{"formula": "tetragonal LaMn2GeSi", "sg": "I4mm", "xc": "r2SCAN", "bulk modulus K [GPa]": 83}
{"formula": "cubic intermetallic HfMn3Co4", "sg": "Im-3m", "xc": "r2SCAN", "formation energy per atom [eV/atom]": -0.22}
{"formula": "monoclinic TiSi3 (titanium silicide)", "sg": "P21/m", "xc": "r2SCAN", "formation energy per atom [eV/atom]": -0.34}
{"formula": "ZnIn2GeN4", "sg": "Pc", "xc": "r2SCAN", "formation energy per atom [eV/atom]": -0.20}
{"formula": "trigonal intermetallic Ni2Pd2Au", "sg": "P-3m1", "xc": "r2SCAN", "bulk modulus K [GPa]": 170}
{"formula": "Ca2SiO4", "sg": "P-3m1", "xc": "r2SCAN", "formation energy per atom [eV/atom]": -3.20, "lab value": "Ca2SiO4 (β, P21/c): formation enthalpy -2307.5 kJ/mol"}
{"formula": "V2Mn2C3", "sg": "Cmcm", "xc": "r2SCAN", "net magnetic moment μ [μB/atom]": 0.74}
{"formula": "CaHg3As6O18Br2", "sg": "P-1", "xc": "r2SCAN+rVV10", "average volume per atom [Å^3/atom]": 13.0}
{"formula": "SrRu2As2", "sg": "I4/mmm", "xc": "derived from r2SCAN and from the RPA on formation and cohesion (on r2SCAN's orbitals)", "RPA–DFT formation energy discrepancy [eV/atom]": 0.09}
{"formula": "monoclinic CaAg2HfO4 (calcium silver hafnium oxide)", "sg": "C2/m", "xc": "r2SCAN", "formation energy per atom [eV/atom]": -2.31}
{"formula": "triclinic ScMoSbO6", "sg": "P-1", "xc": "r2SCAN+rVV10", "average volume per atom [Å^3/atom]": 18.6}
{"formula": "Na2CuNiF6", "sg": "P21/c", "xc": "r2SCAN", "bulk modulus K [GPa]": 76}
{"formula": "tetragonal SrErCuFeO5", "sg": "P4mm", "xc": "r2SCAN+U", "calculated density [g/cm³]": 6.82, "signed distance to the hull of all other phases (positive above) [meV per atom]": 11}
{"formula": "Nd(CN2)F", "sg": "P-6m2", "xc": "r2SCANh", "average volume per atom [Å^3/atom]": 14.7}
{"formula": "NiZrSe5", "sg": "Pmn21", "xc": "HSE06+D3", "average volume per atom [Å^3/atom]": 20.9}
{"formula": "orthorhombic CaFeO3 (calcium ferrate(IV))", "sg": "Pnma", "xc": "r2SCAN", "shear elastic modulus [GPa]": 90, "modulus of elasticity [GPa]": 230}
{"formula": "orthorhombic TiV3Co2AlB12", "sg": "Imm2", "xc": "r2SCAN", "shear elastic modulus [GPa]": 216, "modulus of elasticity [GPa]": 515}
{"formula": "tetragonal intermetallic ScZr2NbFe8", "sg": "P-4m2", "case": "(112) surface plane", "xc": "r2SCAN+rVV10", "surface energy per unit area [J m⁻²]": 2.75}
{"formula": "monoclinic LaGaO2 (lanthanum gallium oxide)", "sg": "P21", "xc": "r2SCAN", "calculated density [g/cm³]": 5.88, "signed distance to the hull of all other phases (positive above) [meV per atom]": 67, "atomization energy per atom [eV/atom]": 5.83, "N(EF) [per eV per atom]": 0.06}
{"formula": "tetragonal Zn2OTe", "sg": "P-4m2", "xc": "r2SCAN+rVV10", "net magnetic moment μ [μB/atom]": 0.00}
{"formula": "triclinic BaHfWO6 (barium hafnium tungsten oxide)", "sg": "P-1", "xc": "r2SCAN", "calculated density [g/cm³]": 7.54, "signed distance to the hull of all other phases (positive above) [meV per atom]": 71, "atomization energy per atom [eV/atom]": 6.83}
{"formula": "trigonal WNF", "sg": "P3", "xc": "r2SCAN", "average volume per atom [Å^3/atom]": 12.2}
{"formula": "tetragonal Zr2WB2 (zirconium tungsten boride)", "sg": "P4/mbm", "xc": "r2SCAN", "average volume per atom [Å^3/atom]": 13.8}
{"formula": "tetragonal NbMo2Mn2C (niobium molybdenum manganese carbide)", "sg": "P41212", "xc": "r2SCAN", "average volume per atom [Å^3/atom]": 13.8}